{"compound": "a bilayer of α-In2Se3-type In2S3 (fourfold side up) on α-In2Se3-type In2S3 (fourfold side down) sliding from AbBcA BcAaB to AbBcA CaBbC stacking", "system": "sites lettered from the bottom, anions in capitals", "method": "optB86b-vdW", "remark": "not checked against measurements; sensitive to the choice of valence shells; a change to the β form may be easier than sliding", "sliding barrier (out of AbBcA BcAaB stacking) [meV per unit cell]": 26.33, "sliding barrier per area (out of AbBcA BcAaB stacking) [meV/Å²]": 2.017, "sliding barrier (out of AbBcA CaBbC stacking) [meV per unit cell]": 18.36}
{"compound": "the gas-phase reaction GeH3(NEtMe) → GeH3 + NEtMe", "method": "PBE0-D3(BJ)", "Ge-N distance to the leaving ligand in the reactant [Å]": 1.836, "total Wiberg-Mayer bond order to the leaving ligand": 0.88, "relaxed force constant of the bond that breaks [N/m]": 324, "Bader charge on the leaving ligand in the reactant [e]": -0.53, "electronic dissociation energy to unrelaxed fragments [kJ/mol]": 303}